First-principles data

With r2SCAN+rVV10, we obtain for C6H6CuIN2O in P21/c a calculated lowest direct bandgap including spin-orbit interaction of 1.41 eV.
Calculations on monoclinic RbUO3I in P21/m with r2SCAN+rVV10 yield a calculated lowest direct bandgap including spin-orbit interaction of 1.12 eV.
Calculations on monoclinic PbGaCl3 in C2/m with r2SCAN+rVV10 yield a calculated lowest direct bandgap including spin-orbit interaction of 2.73 eV.
Calculations on tetragonal InThNS2 in P4/nmm with DFT (r2SCAN) yield a calculated lowest direct bandgap including spin-orbit interaction of 0.63 eV.